Ga2SbSe4 (P4/nnc) | Boltzmann equation in r2SCAN+rVV10 | wave-like tunneling fraction of the lattice thermal conductivity at 300 K from the Boltzmann transport equation with r2SCAN 6.41 % | r2SCAN Boltzmann-transport lattice thermal conductivity anisotropy (highest/lowest direction) at 300 K 2.05 | r2SCAN BTE phonon thermal conductivity κph in the direction of poorest heat conduction at 300 K 1.88 W m⁻¹ K⁻¹ | r2SCAN Boltzmann-equation mean phonon linewidth relative to frequency at 300 K 1.47 % | direction-averaged lattice contribution to the thermal conductivity at 300 K from Boltzmann transport theory at the r2SCAN level 2.54 W m⁻¹ K⁻¹ | average κ_lat (r2SCAN+vdW, 300 K, grain size 20 nm) 1.03 W m⁻¹ K⁻¹
GaGeI (No. 63) | Boltzmann equation in r2SCAN+rVV10 | wave-like tunneling fraction of the lattice thermal conductivity at 300 K from the Boltzmann transport equation with r2SCAN 0.76 % | r2SCAN Boltzmann-transport lattice thermal conductivity anisotropy (highest/lowest direction) at 300 K 13.34 | r2SCAN BTE phonon thermal conductivity κph in the direction of poorest heat conduction at 300 K 0.75 W m⁻¹ K⁻¹ | r2SCAN Boltzmann-equation mean phonon linewidth relative to frequency at 300 K 1.11 % | direction-averaged lattice contribution to the thermal conductivity at 300 K from Boltzmann transport theory at the r2SCAN level 5.63 W m⁻¹ K⁻¹ | average κ_lat (r2SCAN+vdW, 300 K, grain size 20 nm) 2.42 W m⁻¹ K⁻¹
SiTeS (P21/c) | Boltzmann equation in r2SCAN+rVV10 (remark: relaxed again to an a axis 8% shorter than its try's) | wave-like tunneling fraction of the lattice thermal conductivity at 300 K from the Boltzmann transport equation with r2SCAN 3.00 % | r2SCAN Boltzmann-transport lattice thermal conductivity anisotropy (highest/lowest direction) at 300 K 4.13 | r2SCAN BTE phonon thermal conductivity κph in the direction of poorest heat conduction at 300 K 0.78 W m⁻¹ K⁻¹ | r2SCAN Boltzmann-equation mean phonon linewidth relative to frequency at 300 K 1.29 %
USrBa2O6 (No. 14) | Boltzmann equation in r2SCAN | wave-like tunneling fraction of the lattice thermal conductivity at 300 K from the Boltzmann transport equation with r2SCAN 19.18 % | r2SCAN Boltzmann-transport lattice thermal conductivity anisotropy (highest/lowest direction) at 300 K 1.14 | r2SCAN BTE phonon thermal conductivity κph in the direction of poorest heat conduction at 300 K 1.63 W m⁻¹ K⁻¹ | r2SCAN Boltzmann-equation mean phonon linewidth relative to frequency at 300 K 4.26 % | r²SCAN-calculated mean κph at 300 K 1.73 W m⁻¹ K⁻¹
cuspidine-type Ga2Gd4O9 | Boltzmann equation in r2SCAN | wave-like tunneling fraction of the lattice thermal conductivity at 300 K from the Boltzmann transport equation with r2SCAN 20.00 % | mean relative phonon linewidth at 300 K (r2SCAN) 3.3 %
MoLuO4 (No. 15) | Boltzmann equation in r2SCAN | wave-like tunneling fraction of the lattice thermal conductivity at 300 K from the Boltzmann transport equation with r2SCAN 5.81 % | r2SCAN Boltzmann-equation mean phonon linewidth relative to frequency at 300 K 2.22 %
ZnCd4Se5 (No. 160) | Boltzmann equation in r2SCAN | wave-like tunneling fraction of the lattice thermal conductivity at 300 K from the Boltzmann transport equation with r2SCAN 2.85 % | r2SCAN Boltzmann-transport lattice thermal conductivity anisotropy (highest/lowest direction) at 300 K 1.00 | r2SCAN BTE phonon thermal conductivity κph in the direction of poorest heat conduction at 300 K 4.41 W m⁻¹ K⁻¹ | r2SCAN Boltzmann-equation mean phonon linewidth relative to frequency at 300 K 2.54 % | r²SCAN-calculated mean κph at 300 K 4.41 W m⁻¹ K⁻¹
Ga2InN3 (No. 36) | Boltzmann equation in r2SCAN | wave-like tunneling fraction of the lattice thermal conductivity at 300 K from the Boltzmann transport equation with r2SCAN 0.00 % | r2SCAN Boltzmann-transport lattice thermal conductivity anisotropy (highest/lowest direction) at 300 K 1.10 | r2SCAN BTE phonon thermal conductivity κph in the direction of poorest heat conduction at 300 K 62.91 W m⁻¹ K⁻¹ | r2SCAN Boltzmann-equation mean phonon linewidth relative to frequency at 300 K 0.30 % | r²SCAN-calculated mean κph at 300 K 66.4 W m⁻¹ K⁻¹
AlKTe2 (No. 140) | Boltzmann equation in r2SCAN+rVV10 | wave-like tunneling fraction of the lattice thermal conductivity at 300 K from the Boltzmann transport equation with r2SCAN 2.69 % | r2SCAN Boltzmann-transport lattice thermal conductivity anisotropy (highest/lowest direction) at 300 K 3.93 | r2SCAN BTE phonon thermal conductivity κph in the direction of poorest heat conduction at 300 K 1.21 W m⁻¹ K⁻¹ | r2SCAN Boltzmann-equation mean phonon linewidth relative to frequency at 300 K 1.55 % | direction-averaged lattice contribution to the thermal conductivity at 300 K from Boltzmann transport theory at the r2SCAN level 2.40 W m⁻¹ K⁻¹
Cd2Zn2TeSe3 (C2) | Boltzmann equation in r2SCAN+rVV10 | wave-like tunneling fraction of the lattice thermal conductivity at 300 K from the Boltzmann transport equation with r2SCAN 2.13 % | r2SCAN Boltzmann-transport lattice thermal conductivity anisotropy (highest/lowest direction) at 300 K 1.07 | r2SCAN BTE phonon thermal conductivity κph in the direction of poorest heat conduction at 300 K 4.64 W m⁻¹ K⁻¹ | r2SCAN Boltzmann-equation mean phonon linewidth relative to frequency at 300 K 1.85 % | direction-averaged lattice contribution to the thermal conductivity at 300 K from Boltzmann transport theory at the r2SCAN level 4.78 W m⁻¹ K⁻¹
corundum-type Nb2Mg4O9 | Boltzmann equation in r2SCAN | wave-like tunneling fraction of the lattice thermal conductivity at 300 K from the Boltzmann transport equation with r2SCAN 8.22 % | lattice thermal conductivity anisotropy κ_max/κ_min at 300 K (r2SCAN) 1.07 | smallest principal value of the lattice thermal conductivity tensor at 300 K calculated with the r²SCAN functional 7.44 W m⁻¹ K⁻¹ | mean relative phonon linewidth at 300 K (r2SCAN) 1.8 % | direction-averaged lattice contribution to the thermal conductivity at 300 K from Boltzmann transport theory at the r2SCAN level 7.61 W m⁻¹ K⁻¹
Ga8O18B4 (No. 8) | Boltzmann equation in r2SCAN | wave-like tunneling fraction of the lattice thermal conductivity at 300 K from the Boltzmann transport equation with r2SCAN 8.00 % | r2SCAN Boltzmann-transport lattice thermal conductivity anisotropy (highest/lowest direction) at 300 K 1.84 | r2SCAN BTE phonon thermal conductivity κph in the direction of poorest heat conduction at 300 K 4.00 W m⁻¹ K⁻¹ | r2SCAN Boltzmann-equation mean phonon linewidth relative to frequency at 300 K 1.60 % | direction-averaged lattice contribution to the thermal conductivity at 300 K from Boltzmann transport theory at the r2SCAN level 5.37 W m⁻¹ K⁻¹ | r²SCAN κl,avg at T = 300 K and grain size d = 20 nm 2.09 W m⁻¹ K⁻¹